DFT results

Q: What does DFT (PBEsol) give for monoclinic Sc2TaC2 [C2/c] ((001) in-plane biaxial strain of -3%, no out-of-plane cell relaxation)?
A: The density of states within about 0.2 eV of the Fermi energy is 0.389 states/eV per atom, the energy relative to the unstrained structure is 31.41 meV atom⁻¹ and the average in-plane stress (σxx + σyy)/2 (tensile > 0) is -12.70 GPa.

Q: What does DFT (PBEsol) give for TlCdSbBr6 [P312]?
A: The θD from elastic constants is 108.3 K.

Q: What does MACE-MPA-0 (machine-learned potential) give for rhombohedral Hf4N3 [R-3m] ((0001)-plane biaxial strain: +3%)?
A: The energy relative to the unstrained structure is 29.66 meV atom⁻¹ and the average in-plane stress (σxx + σyy)/2 (tensile > 0) is 11.56 GPa.

Q: What does DFT (PBEsol) give for tetragonal Ta2MnPd9 [P4/mmm]?
A: The B0 is 212 GPa.

Task: estimate the hybrid DFT (HSE06) result for orthorhombic In4Se3 [Pnnm].
Answer: average volume per atom 28.7 Å³/atom

Task: estimate the rSCAN result for tetragonal Mg4CuGa [I422] ((110)-plane biaxial strain: +2.4%).
Answer: density of states within about 0.2 eV of the Fermi energy 0.329 states/eV per atom

Task: estimate the DFT (r2SCAN) result for monoclinic BClBrI [P21/m] ((010)-plane biaxial strain: -0.5%).
Answer: calculated energy gap 3.80 eV

Task: estimate the MS-PBEl result for BaCuTeO6 [P-31m] (remark: doubtful: it includes the strain energy of another functional's geometry).
Answer: ΔE vs. P312 order 218.5 meV atom⁻¹